Computed values

| Formula | Symmetry | Case | Method | Remark | Result |
|---|---|---|---|---|---|
| Al₃Zn | - | (110) thin film, thickness ≈ 8 Å, indexed as {100} in the underlying cubic cell, In substituted for the outermost Al | hybrid DFT (HSE06) | - | work function φ 3.9 eV |
| In₃SeF₇ | #156 | ultrathin sheet, 1-layer | HSE06+D3 | - | calculated band gap 4.3 eV |
| Bi₂SSe₂ | #160 | ultrathin sheet, 3 layers thick | r2SCAN+D3(BJ) | - | cleavage energy 0.3 J m⁻² |
| Mn₄C | #221 | phosphorus-for-carbon substitution, 1 of 7 replaced | DFT-PBEsol | doubtful | DOS near EF (about ±0.4 eV) 0.906 states/eV per atom; DOS spin polarization near EF 40.51 %; cell spin magnetic moment 1.409 μ_B; max. atomic spin moment ms 3.333 μ_B |